Calculated properties

r2SCAN predicts that tetragonal Al3Fe7 (space group P4/mmm) has a ρ of 6.35 g/cm^3, a formation energy with respect to competing phases of 45 meV/atom, an E_coh per atom of 4.51 eV/atom and an electronic density of states at the Fermi level N(E_F) of 0.50 per eV per atom.
r2SCAN0 predicts that orthorhombic SnAl2O5 (space group Cmcm) has an average volume per atom of 11 Å³ per atom.